Task: estimate the GGA-PBEsol result for tetragonal RuCoAl$_{2}$ (#141).
Answer: volume 12 Å³ per atom

Q: What does PET-OMAD-S (machine-learned potential) give for trigonal Mg$_{3}$P$_{2}$ (#164)?
A: The energy of formation is -0.6 eV per atom.
Experiment gives Mg3P2 (Ia-3) a formation enthalpy of -464.6 kJ/mol (298 K, relative to white phosphorus).

Q: What does GGA-PBEsol give for SrAlP (P4/nmm)?
A: The lowest optical phonon at the zone centre (negative if imaginary) is -46.13 cm⁻¹.

Task: estimate the GGA-PBEsol result for hexagonal Na (#194).
Answer: density 1.050 g/cm³ and lattice constant a 3.711 Å
When Na (P63/mmc) is measured, the density is 1.009 g/cm³ (hcp, 5 K, X-ray) and a = 3.77, c = 6.15 Å (hcp).

Task: estimate the GGA-PBE result for a sheet of VSeTe (+2% uniaxial strain along a shortest lattice vector) (remark: doubtful: the gap is so narrow that the bands may be inverted).
Answer: hole mass (harmonic mean over directions) 0.923 m_e

Q: What does TPSS give for orthorhombic TlBiW$_{2}$O$_{6}$ (#25)?
A: The density of states within about 0.2 eV of the Fermi level is 0.311 states/eV per atom.

Task: estimate the PBE0@PBE result for hexagonal ordered Ge$_{0.5}$Si$_{0.5}$C (#187).
Answer: calculated smallest direct gap 2.970 eV

Q: What does GFN1-xTB (tight binding) give for tetragonal ordered InP$_{0.5}$As$_{0.5}$ (#115)?
A: The volume is 27 Å³ per atom.

Task: estimate the GGA-PBEsol result for tetragonal PbCaFe$_{2}$O$_{6}$ (#123) (remark: doubtful: it includes the strain energy of another functional's geometry).
Answer: energy of formation -1.6 eV per atom

Q: What does GGA-PBEsol give for InGa2PBi2 (I-4m2) (on the lattice of InGa2PSb2)?
A: The density of states within about 0.2 eV of the Fermi level is 0.136 states/eV per atom.

Q: What does PET-MAD-S 1.6 (machine-learned potential) give for HfTaC2 (P4/mmm)?
A: The energy of formation is -0.9 eV per atom.

Q: What does TPSS give for monoclinic PdIrSi$_{2}$ (#11)?
A: The density of states within about 0.2 eV of the Fermi level is 0.236 states/eV per atom.

Q: What does PET-OMat-S (machine-learned potential) give for trigonal NbSiC$_{2}$ (#156)?
A: The volume is 12 Å³ per atom.

Task: estimate the LDA+U result for β-H$_{2}$NiO$_{2}$ ((0001) biaxial strain, ε = +1.5%).
Answer: net moment 0.4 μB per atom

Task: estimate the MACE-MPA-0 (machine-learned potential) result for tetragonal TlNaI$_{2}$ (#123) (remark: without LO-TO splitting).
Answer: top optical phonon 117 cm⁻¹

Task: estimate the PET-OMat-S (machine-learned potential) result for tetragonal CaTiB$_{4}$C$_{4}$ (#83).
Answer: energy of formation -0.2 eV per atom